DFT results

Q: What does PBEsol+D3 give for Li4ClF3 (space group Pm-3m) (remark: doubtful: it includes the strain energy of another functional's geometry)?
A: The energy of mixing ΔE_mix (reference states: LiF and LiCl, both in space group Fm-3m) is 172.7 meV/atom.